First-principles data

Compound; System; Method; Remark; Thermochemical threshold at 0 K [eV]
gas-phase dissociative electron attachment e⁻ + Ru(MeCp)(NH2) → Ru(MeCp)⁻ + NH2; -; r2SCAN-D4//ωB97X-D3(BJ); "not checked against measurements; a ground state's spin is unsure"; 3.37
the gas-phase ion-pair formation e⁻ + CF2CFCF2 → CF2=C=CF2⁺ + F⁻ + e⁻; parent molecule: pentafluoroallyl radical; ωB97M-V//ωB97X-D3(BJ); not checked against measurements; 9.48